Compound  Space group  System  Functional  Remark  Result  measured
In4Ni3Sn  P4mm, no. 99  -  rev-vdW-DF2  doubtful  N(E) within ~0.2 eV of EF 0.434 states/eV per atom  -
CoGaV2  Immm, no. 71  -  GGA-PBEsol  -  N(E) within ~0.2 eV of EF 0.888 states/eV per atom; Fermi velocity averaged over the Fermi surface 2.523 10⁵ m/s  -
MoPtRh2  Pmm2, no. 25  +2.25% [010] uniaxial strain, lateral dimensions fixed  TPSS  -  N(E) within ~0.2 eV of EF 1.111 states/eV per atom; Fermi velocity averaged over the Fermi surface 3.468 10⁵ m/s  -
CuFeGa2  P4/mmm, no. 123  ε_[001] = -1.2%, uniaxial  GGA-PBEsol  -  N(E) within ~0.2 eV of EF 0.555 states/eV per atom; Fermi velocity averaged over the Fermi surface 4.181 10⁵ m/s; spin polarization ratio near the Fermi energy -33.63 %; largest local magnetic moment (spin contribution) 1.507 μ_B; E_MCA (positive: easy axis, negative: easy plane) 0.054 meV per atom; K_MCA (> 0 for an easy axis) 0.694 MJ/m³  -
PdNi2Al  P4/mmm  -  AM05  -  N(E) within ~0.2 eV of EF 0.962 states/eV per atom; Fermi velocity averaged over the Fermi surface 2.486 10⁵ m/s; spin polarization ratio near the Fermi energy -35.83 %; largest local magnetic moment (spin contribution) 0.289 μ_B  -
SrNiAl2  Cmcm  -  M06-SX  -  N(E) within ~0.2 eV of EF 0.322 states/eV per atom  -
rutile niobium dioxide  -  -  HISS  -  N(E) within ~0.2 eV of EF 0.161 states/eV per atom; Hill-averaged shear modulus GH 123.5 GPa; VRH Young's modulus 323.6 GPa; energy per atom referenced to the I41/a structure 95.24 meV per atom; Poisson's ratio (Voigt–Reuss–Hill average) 0.310; longitudinal wave speed cL in a polycrystal 8.654 km s⁻¹  NbO2 (tetragonal, I41/a): shear modulus 97.19 GPa (296 K, Hill average from single-crystal constants, ultrasonic pulse), Poisson's ratio 0.318 (298 K, Hill average from single-crystal constants, ultrasonic pulse), longitudinal speed of sound 7.877 km/s (298 K, Hill average from single-crystal constants, ultrasonic pulse)
YPd5Al4  P4/mmm  +1.5% uniaxial strain along [100], other dimensions held  vdW-DF2  doubtful  N(E) within ~0.2 eV of EF 0.402 states/eV per atom  -
AlLi7  P-1, no. 2  -  r²SCAN  -  N(E) within ~0.2 eV of EF 0.362 states/eV per atom; Hill-averaged shear modulus GH 10.20 GPa; VRH Young's modulus 25.96 GPa; Poisson's ratio (Voigt–Reuss–Hill average) 0.272; longitudinal wave speed cL in a polycrystal 6.214 km s⁻¹; shear sound speed (polycrystalline) 3.476 km s⁻¹  -
AuBiSn  R-3m, no. 166  -  r2SCAN+rVV10  -  N(E) within ~0.2 eV of EF 0.440 states/eV per atom  -
nickel monosilicide  Pmmn, no. 59  +1.2% shear, axes [100] and [001]  r²SCAN  -  N(E) within ~0.2 eV of EF 0.258 states/eV per atom; Fermi velocity averaged over the Fermi surface 6.166 10⁵ m/s; energy difference ΔE with respect to the unstrained lattice 0.647 meV per atom; shearing stress (τ) 1.522 GPa  -
Al5As2NSb2  Cm, no. 8  external pressure of 2 GPa  TPSS  -  N(E) within ~0.2 eV of EF 0.087 states/eV per atom  -